First-principles data

* NaAuH3 [P-1]: r2SCAN+rVV10 Au 5d orbital occupancy per atom 9.7, band center ε_5d − E_VBM of occupied Au states -2.70 eV, H 1s orbital occupancy per atom 1.2, band center ε_1s − E_VBM of occupied H states -4.13 eV
* intermetallic CrFe3Rh12 [P4/mmm, tetragonal]: DFT-r2SCAN Cr 3d orbital occupancy per atom 4.9, band center ε_3d − E_F of occupied Cr states -2.34 eV, Fe 3d orbital occupancy per atom 6.4, band center ε_3d − E_F of occupied Fe states -3.55 eV, Rh 4d orbital occupancy per atom 8.2, band center ε_4d − E_F of occupied Rh states -2.88 eV